Computed values

| Crystal | System | Functional | Remark | Result |
|---|---|---|---|---|
| H interstitial near the amorphous Al2O3/amorphous SiO2 interface | 2.5 Å from interface 2 in a-Al2O3, bonded to 1 O for q = +1 and to 2 Al for q = -1 | DFT-r2SCAN | one site in one model; a metastable level in HSE06; the same calculation in HSE06 missed its lab check | ε(0/-1) − E_VBM, a-Al2O3 1.24 eV |
| O vacancy near the interface of Al2O3 on cation-terminated In0.5Ga0.5As(001) | 4.5 Å into the amorphous Al2O3 from interface 2, the lower cation-terminated (001) face of In0.5Ga0.5As against Al2O3, at a site bonded to 3 Al | DFT-HSE06 | one site in one model; one charge is only metastable; a lower structure may be missing; this method missed its lab check | ε(+2/0) − E_VBM, a-Al2O3 4.11 eV; conduction band minimum of amorphous Al2O3 minus the (+2/0) charge transition level 1.33 eV |
| an S vacancy near the interface of amorphous Al2O3 on monolayer MoS2 | 1.5 Å into the monolayer MoS2 from interface 2, at a site bonded to 3 Mo | HSE06+D3(BJ) | one site in one model; a nearby site is lower; a lower state of another sort isn't counted; a broken-symmetry spin state; this method missed its lab check | ε(-1/-2) − E_VBM, a-Al2O3 3.23 eV; conduction band minimum of amorphous Al2O3 minus the (-1/-2) charge transition level 2.21 eV |
| O-vacancy defect near the interface of an amorphous Al2O3 film on amorphous InGaZn4O7 | layer: amorphous Al2O3, distance from interface 2: 3.9 Å, bonded atoms: 4 Al | DFT-HSE06 | one site in one model; one charge is only metastable; a nearby site is lower; a lower state of another sort isn't counted; a lower structure may be missing; this method missed its lab check | ε(+2/0) − E_VBM, a-Al2O3 3.75 eV; conduction band minimum of amorphous Al2O3 minus the (+2/0) charge transition level 1.69 eV |
| Ge dangling bond back-bonded to two Ge and one O near the Al2O3/Ge(001) interface | 0.2 Å from the bottom Al2O3/Ge(001) interface (interface 2), on the Ge side | DFT-HSE06 | one site in one model; a metastable level; this method failed its lab check on Si and SiC | ε(0/-1) − E_VBM, a-Al2O3 2.41 eV; conduction band minimum of amorphous Al2O3 minus the (0/-1) charge transition level 3.03 eV |
| an O vacancy near the interface of Al2O3 on Si(001) | 5.4 Å into the amorphous Al2O3 from interface 1, the upper (001) face of Si against Al2O3, at a site bonded to 4 Al | DFT-HSE06 | one site in one model; one charge is only metastable; not converged with the cell's size; a lower structure may be missing; this method missed its lab check | ε(+2/0) − E_VBM, a-Al2O3 4.23 eV; conduction band minimum of amorphous Al2O3 minus the (+2/0) charge transition level 1.20 eV |
| an O vacancy near the interface of amorphous Al2O3 on bixbyite In2O3(001) | 2.4 Å into the bixbyite In2O3 from interface 1, at a site bonded to 4 In | DFT-HSE06 | one site in one model; one charge is only metastable; this method missed its lab check | ε(+2/0) − E_VBM, a-Al2O3 2.92 eV; conduction band minimum of amorphous Al2O3 minus the (+2/0) charge transition level 2.52 eV; ε(+1/0) relative to the valence band maximum of bixbyite In2O3 2.68 eV; transition level below conduction band of bixbyite In2O3 (+1/0) -0.08 eV; ε(+1/0) − E_VBM, a-Al2O3 2.83 eV; conduction band minimum of amorphous Al2O3 minus the (+1/0) charge transition level 2.61 eV |
| In_Al near the a-Al2O3/a-InGaZnO4 interface | layer: amorphous InGaZnO4, distance from interface 1: 0.2 Å, bonded atoms: 5 O | DFT-HSE06 | one site in one model; a metastable level; this method missed its lab check | ε(+1/0) − E_VBM, a-Al2O3 0.54 eV; conduction band minimum of amorphous Al2O3 minus the (+1/0) charge transition level 4.90 eV |
| interstitial H near the interface of Al2O3 on 4H-SiC(0001) | 5.2 Å into the 4H-SiC from interface 1, the Si face, (0001), of 4H-SiC against Al2O3, bonded to 1 C + 1 Si at charge +1, bonded to 4 Si at charge -1 | DFT-HSE06 | one site in one model; a metastable level; this method missed its lab check | ε(0/-1) − E_VBM, a-Al2O3 2.62 eV; conduction band minimum of amorphous Al2O3 minus the (0/-1) charge transition level 2.82 eV |
| nitrogen vacancy near the interface of (0001)-oriented GaN with Al2O3 | interface 1: Ga-polar GaN(0001) against Al2O3, site 1.5 Å into GaN with 4 Ga neighbours | DFT-HSE06 | one site in one model; one charge is only metastable; not converged with the cell's size; this method missed its lab check | ε(-1/-3) − E_VBM, a-Al2O3 4.50 eV; conduction band minimum of amorphous Al2O3 minus the (-1/-3) charge transition level 0.94 eV; energy of the -2/-3 transition level relative to the valence-band edge of GaN 4.05 eV; CTL (-2/-3) depth below the GaN CBM -0.84 eV; ε(-2/-3) − E_VBM, a-Al2O3 4.47 eV; conduction band minimum of amorphous Al2O3 minus the (-2/-3) charge transition level 0.97 eV |
| H interstitial near the amorphous Al2O3/amorphous InGa3Zn2O8 interface | 2.6 Å from interface 1 in a-Al2O3, bonded to 1 O for q = +1 and to 1 Al for q = -1 | DFT-HSE06 | one site in one model; one charge is only metastable; this method missed its lab check | ε(+1/-1) − E_VBM, a-Al2O3 3.77 eV; conduction band minimum of amorphous Al2O3 minus the (+1/-1) charge transition level 1.67 eV |
| O-vacancy defect near the interface of an amorphous Al2O3 film on amorphous In3GaZn2O8 | interface 1, depth 6.8 Å into a-In3GaZn2O8, CN(Ga) = 1, CN(In) = 1, CN(Zn) = 2 | DFT-HSE06 | one site in one model; one charge is only metastable; the glass itself may hold the carrier; includes a wider rearrangement of the stack; not converged with the cell's size; an unsure charge correction; a lower structure may be missing; this method missed its lab check | ε(+2/0) − E_VBM, a-Al2O3 2.18 eV; conduction band minimum of amorphous Al2O3 minus the (+2/0) charge transition level 3.26 eV |